PET-OMat-S (machine-learned potential) gives Ni4AgZn5 (P4/mmm) (+0.75% uniaxial strain parallel to [110]) an E_strained − E_unstrained of 0.230 meV atom⁻¹ and a uniaxial stress (+ tensile, − compressive) of 0.725 GPa. LDA gives CuSe (P4/nmm) (+2.4% biaxial strain parallel to (001), zero out-of-plane strain) an electronic density of states near the Fermi level (within about 0.2 eV) of 0.688 states/eV per atom, an E_strained − E_unstrained of 7.222 meV atom⁻¹ and a direction-averaged in-plane stress σip (positive for tension) of 2.533 GPa. PBEsol predicts that In4Se3S (Pm-3m) has a frequency of the lowest Γ-point optical mode (negative values denote imaginary frequencies) of 34.28 cm^-1. PBE+D3(BJ) predicts that In6Ga2Se5S3 (P3m1) (+1.5% uniaxial strain parallel to [1-100]) has a volume of 27 A^3/atom.